Simulation summary

HSE06 hybrid DFT run on La3YLu2O9 in P3m1, +1.5% [0001] uniaxial strain finished: ⟨ε⊥⟩ = -0.366 %
GGA-PBEsol run on ε-Fe3Ge, +2.4% [0001] uniaxial strain finished: ⟨ε⊥⟩ = -0.537 %
r2SCAN meta-GGA run on Pb3CdSe4 in P4/mmm, -1.5% [110] uniaxial strain finished: ⟨ε⊥⟩ = 0.186 %
r2SCAN+rVV10 run on NbW3Se5Te3 in P3m1, +3% [0001] uniaxial strain finished: ⟨ε⊥⟩ = -0.131 %
HSE06 hybrid DFT run on wurtzite CdSe in P6_3mc, -2.4% [1-100] uniaxial strain finished: ⟨ε⊥⟩ = 0.835 %
r2SCAN+rVV10 run on HfNbS4 in P-3m1, +2.4% uniaxial strain along [1-100] finished: ⟨ε⊥⟩ = -0.458 %
r2SCAN meta-GGA run on HfIr5Al4 in P4/mmm, +1.5% uniaxial strain along [001] finished: ⟨ε⊥⟩ = -0.446 %
HSE06+D3 run on TiZr3S4Se4 in P3m1, -1% [1-100] uniaxial strain finished: ⟨ε⊥⟩ = 0.173 %
r2SCAN meta-GGA run on Ni3Cu5 in P4mm, -1% [110] uniaxial strain finished: ⟨ε⊥⟩ = 0.345 %
HSE06 hybrid DFT run on Sc2GaF9 in P-3m1, -2.4% [0001] uniaxial strain finished: ⟨ε⊥⟩ = 0.957 %
r2SCAN meta-GGA run on CdMoN2 in P6_3mc, -1.5% [0001] uniaxial strain finished: ⟨ε⊥⟩ = 0.239 %
HSE06+D3 run on Zr2TiSn2Se10 in P3m1, -2.4% uniaxial strain along [1-100] finished: ⟨ε⊥⟩ = 0.515 %
rev-vdW-DF2 run on Ge2Sb2Se5 in P-3m1, -0.5% uniaxial strain along [1-100] finished: ⟨ε⊥⟩ = 0.160 %
r2SCAN meta-GGA run on ZnO in P3m1, -1.2% [11-20] uniaxial strain finished: ⟨ε⊥⟩ = 0.448 %
r2SCAN meta-GGA run on CoCu3Al6 in P3m1, -1% [1-100] uniaxial strain finished: ⟨ε⊥⟩ = 0.220 %
r2SCAN meta-GGA run on V3Mo2 in R-3m, +3% [11-20] uniaxial strain finished: ⟨ε⊥⟩ = -1.205 %
r2SCAN meta-GGA run on SnSb3 in R-3m, +2% [11-20] uniaxial strain finished: ⟨ε⊥⟩ = -0.745 %
GGA-PBEsol run on UNCl in P4/nmm, +1% [001] uniaxial strain finished: ⟨ε⊥⟩ = -0.206 %
r2SCAN+D3(BJ) run on 1T-NbS2, +2.4% [1-100] uniaxial strain finished: ⟨ε⊥⟩ = -0.489 %
r2SCAN meta-GGA run on CuCN2 in R-3m, -4.5% [0001] uniaxial strain finished: ⟨ε⊥⟩ = 2.148 %
r2SCAN meta-GGA run on LuCoGa5 in P4/mmm, -1.6% [110] uniaxial strain finished: ⟨ε⊥⟩ = 0.427 %
r2SCAN+D3(BJ) run on 6R-TaSe2, +0.5% [11-20] uniaxial strain finished: ⟨ε⊥⟩ = -0.105 %
GGA-PBEsol run on RuCo6Ag3 in P3m1, +2.4% [1-100] uniaxial strain finished: ⟨ε⊥⟩ = -0.707 %
r2SCAN meta-GGA run on Hg5ZnS2Te4 in P3m1, +1% [1-100] uniaxial strain finished: ⟨ε⊥⟩ = -0.354 %
r2SCAN meta-GGA run on RuIrNi4Al2C in P4/mmm, +1.2% [110] uniaxial strain finished: ⟨ε⊥⟩ = -0.432 %
HSE06+D3 run on Ga2TeS in R3m, -3% uniaxial strain along [1-100] finished: ⟨ε⊥⟩ = 0.681 %
r2SCAN meta-GGA run on AgPtCuAl5 in P4mm, -0.75% [001] uniaxial strain finished: ⟨ε⊥⟩ = 0.223 %
HSE06 hybrid DFT run on SrCaS2O8 in R-3, -1.6% [0001] uniaxial strain finished: ⟨ε⊥⟩ = 0.443 %
r2SCAN+D3(BJ) run on Bi2SbTe3 in P-3m1, -3% uniaxial strain along [0001] finished: ⟨ε⊥⟩ = 0.748 %
GGA-PBEsol run on Ce2AgAuSi2 in P3m1, -3% uniaxial strain along [1-100] finished: ⟨ε⊥⟩ = 1.323 %
r2SCAN+D3(BJ) run on AlGaPbBr6 in R3, -0.5% [11-20] uniaxial strain finished: ⟨ε⊥⟩ = 0.140 %
r2SCAN meta-GGA run on Ti2PdNi3Al2 in P3m1, +1% [1-100] uniaxial strain finished: ⟨ε⊥⟩ = -0.297 %